DFT results

Formula	Case	Theory	Remark	Solute segregation energy, referenced to a substitutional site in bulk RuAl (negative values favour segregation) [eV]
Co substituting for Al at the Σ5 (310)[001] symmetric tilt grain boundary in RuAl with the CsCl structure	substitutional at the most open Al site, one solute per 0.84 nm²	r2SCAN	not checked against measurements	-0.24